Simulation summary

near-interfacial S_Si defect with H incorporated in Si₃N₄-on-Si(001), 3.3 Å from interface 1 on the Si side by r²SCAN (remark: one site in one model; includes a wider rearrangement of the stack; not checked against measurements) => energy gained on trapping H from an interstitial site 8.5 Å deep in the Si with E_F at the bottom of the Si conduction band 2.24 eV